1. dehydrated a-SiO$_{2}$ surface carrying free OH groups (1.4 per nm²) alongside strained, exposed Si atoms, surface Si atom (bonded to 3 O, and to N of the adsorbate; 0.9 Å below the adsorbate-free surface's top heavy atom) beside reacted Zr(NEtMe)4 (split into C9H24N3Zr (on O and Si) and C3H8N (on Si)), coverage 0.69 per nm²: r2SCAN+rVV10 (remark: one small patch, and a learned potential made the glass; the surface is metastable, as it has a lower form; other products may be lower) d$_{min}$(Si–O) 1.60 Å, distance from Si to its farthest bonded O neighbor 1.66 Å, length of the Si-N bond to the adsorbed species 1.70 Å